HSE06 hybrid DFT run on rutile SnO2 (P42/mnm), Tc on Sn's site, charge 0, spin 3/2, about D2h symmetry, nucleus: Sn with 6 O at 2.06 to 2.07 Å, 3.71 Å from the atom with the most spin, mean of 4 alike, the higher in isotropic coupling's size of 2 such (remark: the isotropic part lacks core polarization) finished: isotropic ¹¹⁹Sn hyperfine coupling constant A_iso = -34.9 MHz, anisotropic ¹¹⁹Sn hyperfine coupling constant b (A∥ = a + 2b) = -1.42 MHz